Formula	System	Theory	Remark	Result
SnO₂ (P42/mnm) heavily doped with P to 1.7×10²¹ cm⁻³ (6.25% substitution of Sn)	periodic neutral impurities, r2SCAN lattice of the undoped host, spin-orbit coupling neglected	HSE06 on r2SCAN geometries	not checked against measurements	v_doped/v_undoped (band velocity at the Fermi surface, supercell folding corrected) 1.03; unfolded spectral weight at the Fermi wave vector k_F 94 %; contribution of phosphorus orbitals to the band on the Fermi surface (FS) 3.3 %; projected weight of the undoped band on the atom to be replaced, at the Fermi surface 3.3 %
3C-SiC (F-43m) with Te on 3.12% of the C sites (1.5×10²¹ cm⁻³)	periodic array of neutral dopants, at the undoped r2SCAN lattice, no spin-orbit coupling	TASK on r2SCAN geometries	not checked against measurements; the mass is rough, as the band is strongly mixed	v_doped/v_undoped (band velocity at the Fermi surface, supercell folding corrected) 1
bulk ZnO (P63mc) in which lutetium occupies 6.25% of the zinc positions (impurity density 2.6×10²¹ cm⁻³)	periodic neutral impurities, r2SCAN lattice of the undoped host, spin-orbit coupling neglected	TASK on r2SCAN geometries	not checked against measurements	v_doped/v_undoped (band velocity at the Fermi surface, supercell folding corrected) 1; unfolded spectral weight at the Fermi wave vector k_F 97 %; contribution of lutetium orbitals to the band on the Fermi surface (FS) 2.8 %; projected weight of the undoped band on the atom to be replaced, at the Fermi surface 2.7 %
InP (F-43m) with Se on 3.12% of the P sites (6.1×10²⁰ cm⁻³)	periodic array of neutral dopants, at the undoped r2SCAN+rVV10 lattice, no spin-orbit coupling	r²SCAN	not checked against measurements	v_doped/v_undoped (band velocity at the Fermi surface, supercell folding corrected) 0.99; unfolded spectral weight at the Fermi wave vector k_F 98 %; contribution of selenium orbitals to the band on the Fermi surface (FS) 2.1 %; projected weight of the undoped band on the atom to be replaced, at the Fermi surface 1.2 %
SnO₂ (P42/mnm) heavily doped with S to 1.7×10²¹ cm⁻³ (3.12% substitution of O)	periodic array of neutral dopants, at the undoped r2SCAN lattice, site symmetry m, no spin-orbit coupling	r²SCAN	not checked against measurements; another form is close in energy, and other methods may prefer it	conduction band velocity renormalization v/v_undoped at the nominal Fermi level for one electron per dopant (corrected for Brillouin-zone folding) 0.97; unfolded conduction band (CB) weight at the Fermi level for an electron density equal to the dopant density 95 %; contribution of sulfur orbitals to the conduction band at the hypothetical Fermi surface for one electron per dopant 2.2 %; site-projected conduction-band weight (replaced atom, before doping, at the level reached with one electron per dopant) 1.5 %
P6_3mc GaN with a substitutional Ge_N concentration of 9.2×10²⁰ cm⁻³ (2.08% of N sites)	periodic neutral impurities, r2SCAN lattice of the undoped host, spin-orbit coupling neglected	LAK on r2SCAN geometries	not checked against measurements	band velocity relative to the undoped band's (corrected for the array's band folding, valence band, at the level that one hole per dopant would reach) 0.92; spectral weight remaining in the unfolded VB where the Fermi level would lie for one hole per dopant 75 %; share of the band on Ge (valence band, at the level that one hole per dopant would reach) 0.7 %; share of the band on the replaced atom before doping (valence band, at the level that one hole per dopant would reach) 1.6 %
crystalline Si₃Ge (P-4m2) with 7.5×10²⁰ cm⁻³ of Al impurities at 2.08% Si-site occupancy	ordered alloy, periodic array of neutral dopants, site beside 2 Si and 2 Ge, at the undoped r2SCAN lattice, site symmetry mm2, no spin-orbit coupling	TASK on r2SCAN geometries	not checked against measurements; another form is close in energy, and other methods may prefer it	v_doped/v_undoped (band velocity at the Fermi surface, supercell folding corrected) 0.98; unfolded spectral weight at the Fermi wave vector k_F 92 %; contribution of aluminum orbitals to the band on the Fermi surface (FS) 2.8 %; projected weight of the undoped band on the atom to be replaced, at the Fermi surface 1.4 %
ZnO (P63mc) with B on 2.78% of the Zn sites (1.2×10²¹ cm⁻³)	periodic array of neutral dopants, at the undoped r2SCAN lattice, no spin-orbit coupling	LAK on r2SCAN geometries	not checked against measurements	v_doped/v_undoped (band velocity at the Fermi surface, supercell folding corrected) 0.98; unfolded spectral weight at the Fermi wave vector k_F 94 %; contribution of boron orbitals to the band on the Fermi surface (FS) 0.6 %; projected weight of the undoped band on the atom to be replaced, at the Fermi surface 1.2 %
SiGe (F-43m) with P on 3.7% of the Si sites (8.7×10²⁰ cm⁻³)	ordered alloy, periodic array of neutral dopants, at the undoped r2SCAN lattice, no spin-orbit coupling	HSE06 on r2SCAN geometries	not checked against measurements	v_doped/v_undoped (band velocity at the Fermi surface, supercell folding corrected) 0.97; unfolded spectral weight at the Fermi wave vector k_F 95 %; contribution of phosphorus orbitals to the band on the Fermi surface (FS) 6.0 %; projected weight of the undoped band on the atom to be replaced, at the Fermi surface 1.7 %
c-Ge (Fd-3m) at a substitutional P doping level of 3.4×10²⁰ cm⁻³ (atomic fraction 0.781%)	neutral dopants on a regular lattice, r2SCAN cell of the dopant-free crystal, SOC off, L valley used for the CBM	r²SCAN	not checked against measurements	v_doped/v_undoped (band velocity at the Fermi surface, supercell folding corrected) 0.98; unfolded spectral weight at the Fermi wave vector k_F 95 %; contribution of phosphorus orbitals to the band on the Fermi surface (FS) 5.1 %; projected weight of the undoped band on the atom to be replaced, at the Fermi surface 0.8 %
bulk SiGe (F-43m) in which 0.926% of the germanium sites are occupied by bismuth (impurity density 2.2×10²⁰ cm⁻³)	ordered alloy supercell, periodic charge-neutral doping, pristine r2SCAN lattice constants, SOC not included	r²SCAN	not checked against measurements	v_doped/v_undoped (band velocity at the Fermi surface, supercell folding corrected) 0.90; unfolded spectral weight at the Fermi wave vector k_F 94 %; contribution of bismuth orbitals to the band on the Fermi surface (FS) 3.4 %; projected weight of the undoped band on the atom to be replaced, at the Fermi surface 0.5 %
R3m InGaZnO₄ with Hf substituted for 6.25% of the Ga atoms (7.7×10²⁰ cm⁻³)	crystalline, separate Ga and Zn layers, periodic dopants (q = 0), undoped r2SCAN cell, w/o SOC	LAK on r2SCAN geometries	not checked against measurements	v_doped/v_undoped (band velocity at the Fermi surface, supercell folding corrected) 0.98; unfolded spectral weight at the Fermi wave vector k_F 99 %; contribution of hafnium orbitals to the band on the Fermi surface (FS) 0.6 %; projected weight of the undoped band on the atom to be replaced, at the Fermi surface 1.0 %